DFT results

trigonal Pt2Ti4N3 (P-3m1) by r2SCAN → volume 12 Å³ per atom
LiVSiS3 (P-31m) by r2SCAN+rVV10 → largest site-resolved magnetic moment 2.34 Bohr magnetons, saturation magnetic polarisation Js 0.00 T, energetic preference for ferromagnetism over the lowest-lying alternative ordering -175 meV per magnetic atom